First-principles data

[r2SCAN+D3(BJ)-ATM] In2GaN3 (Cm): V/N = 14 Å^3/atom